Sc2GaAl [Cmmm], +2.4% biaxial strain in the (100) plane by GGA-PBE => a-axis lattice constant 6.144 Å, cell parameter along the b axis 7.952 Å, lattice parameter c 3.220 Å, density ρ 3.939 g/cm³, average nearest-neighbor distance ⟨d_NN⟩ 2.984 Å, min. Ga–1NN distance 2.984 Å
Li2TaNbO6 [Fm-3m] by r2SCAN meta-GGA => calculated direct gap E_g,dir 2.413 eV
TaMo3 [Pm-3n] by AM05 => calculated band gap 0.00 eV
ZrO2 [P4_2/nmc], [110] axis strained by +1.5%, remaining dimensions unchanged by GGA-PBEsol => calculated band gap 3.86 eV [measured: unstrained ZrO2 (tetragonal, P42/nmc): band gap 5.8 eV]
Li2ZrN2 [P-3m1] by GGA-PBEsol => V/N 10.0 Å³/atom
CuMnV2Se7 [C2] by PET-OMat-S (machine-learned potential) => lowest zone-center optical phonon frequency (negative if imaginary) 31.63 cm⁻¹
HfZrNi2Sn2 [R3m], +4.5% biaxial strain in (11-20), no Poisson relaxation by MACE-MPA-0 (machine-learned potential) => elastic strain energy 67.05 meV atom⁻¹, average in-plane stress (tensile positive) 11.11 GPa
Sr2CoVO6 [P4/mmm], at 16 GPa by GGA-PBEsol (remark: doubtful) => maximum site-projected spin moment 1.274 Bohr magnetons